## amorphous In-Ga-Zn oxide (In:Ga:Zn = 1:1:4), metal with a share of the trapped electrons at an O vacancy holding one H (charge -1; with two electrons trapped on metals)
LAK ΔSCF on r2SCAN geometries results
remark: not checked against measurements; a learned potential made the glass; some sites may ionize in a larger cell; some sites include a lasting rearrangement of the glass; most sites are probably less stable than at charge +1
1σ width of the Ga 2p core-level shift (CLS) distribution for the 7 sites where that species is Ga: 0.49 eV

## amorphous In-Ga mixed oxide with a molar In-to-Ga ratio of 1:1, metal atom (of those within 4 Å) whose 1s level changes most at interstitial H (charge +1)
HSE06 ΔSCF on r2SCAN geometries results
remark: not checked against measurements; a learned potential made the glass; some sites include a lasting rearrangement of the glass
1σ width of the Ga 2p core-level shift (CLS) distribution for the 13 sites where that species is Ga: 0.28 eV
1σ width of the In 3d core-level shift (CLS) distribution for the 19 sites where that species is In: 0.26 eV